Calculated properties

Sc2TaNbO8 (Pnc2), at 12 GPa
functional: PBEsol
electron effective mass: 1.29 electron masses

Au4Pd4Mg (I4/mmm, #139)
functional: SCAN
density of states within about 0.2 eV of the Fermi level: 0.428 states/eV per atom

AuAgK2Rb2As2 (Pm, #6)
functional: PBEsol
remark: doubtful
hole mass (harmonic mean over directions): 3.105 m_e

Sr2Ca2Sb2S (I4/mmm)
functional: rSCAN
calculated smallest direct gap: 1.406 eV

Mg3Cd2HgSe6 (P3m1), at 4 GPa
functional: ωB97X
calculated band gap: 6.1 eV

Fe8Co4SiGe3 (P-43m)
functional: PBEsol
bulk modulus: 232 GPa

SmAgAuGa2 (P4/nmm)
functional: r2SCAN
volume: 21 Å³ per atom

Hf2ScLiO6 (R3, #146)
functional: vdW-DF
remark: doubtful
hole mass (harmonic mean over directions): 3.220 m_e

Sn4S4SeTe3 (P3m1), +1% biaxial strain in the (0001) plane
functional: rev-vdW-DF2
density of states within about 0.4 eV of the Fermi level: 0.363 states/eV per atom
energy relative to the unstrained cell: 1.597 meV/atom
mean in-plane stress, positive in tension: 0.954 GPa

Bi5InSr2 (I4/mmm, #139), initial space group I4/mmm
functional: BLYP
volume: 36 Å³ per atom

Sc5SiTe4 (I4/m, #87), biaxially strained by +1.5% in the (001) plane
functional: r²SCAN+D3(BJ)-ATM+SOC
density of states within about 0.2 eV of the Fermi level: 0.603 states/eV per atom

ordered In0.4Al0.6N (C2/m, #12)
functional: evGW@r²SCAN
calculated smallest direct gap: 3.570 eV

ordered NaBr0.5I0.5 (P4/mmm, #123), P2/m chemical order, 67% hetero-pairs
functional: HSE06
calculated band gap: 4.9 eV

Al2Ti5CN2 (R-3m, #166)
functional: PBEsol+DMFT
largest lasting moment of a d shell in the paramagnet: 0.134 μB
largest instantaneous moment of a d shell: 1.562 μB
mass enhancement of the quasiparticles: 1.171

GaZn3Y3La (R3m, #160), R3m chemical order, 25% hetero-pairs
functional: HSE06
calculated band gap: 0.0 eV

Co2USi2 (Fmmm, #69), biaxially strained by +1% in the (001) plane
functional: r2SCAN
magnetic moment: 0.3 μB per atom

CsCl-type SrS
functional: r2SCAN
hole mass (harmonic mean over directions): 0.453 m_e

AlCoCr (I4mm, #107)
functional: r2SCAN
bulk modulus: 212 GPa

SnZnPbS3 (P3m1, #156)
functional: PET-OMAD-S (machine-learned potential)
remark: without LO-TO splitting
highest zone-center phonon: 252 cm⁻¹

TiZr2Se6 (P-31m, #162)
functional: PET-OMat-S (machine-learned potential)
remark: doubtful: it includes the strain energy of another functional's geometry
formation energy: -1.3 eV per atom

MnGa2SbO8 (Cmmm)
functional: PBEsol
volume: 10 Å³ per atom

MnCo2Pb (Fm-3m), -0.75% uniaxial strain along [001]
functional: PBEsol+SOC
density of states within about 0.2 eV of the Fermi level: 0.364 states/eV per atom
largest spin moment on one atom: 3.223 μB
largest orbital moment on one atom, in size: 0.043 μB

Cu3W (Pmmn, #59), in the unit cell of TiCu3
functional: WC
density of states within about 0.4 eV of the Fermi level: 0.750 states/eV per atom

PtS (F-43m, #216)
functional: PET-OMat-S (machine-learned potential)
energy relative to the P42/mmc structure: 445.2 meV/atom